Computed values

LAK on r2SCAN geometries predicts that a Ga atom (bonded to 4 O; 3.43 Å from the defect) at an O vacancy (charge +2; the missing O was bonded to 1 Ga and 2 Zn; nearest metals Zn at 2.1 Å, Zn at 3.1 Å, Zn at 3.3 Å, Zn at 3.4 Å and In at 3.4 Å) in amorphous InGaZnO4 of low density (5.24 g/cm³) (remark: such values missed their lab check; a learned potential made the glass; includes a lasting rearrangement of the glass) has a ⁷¹Ga C_Q of -8.2 MHz.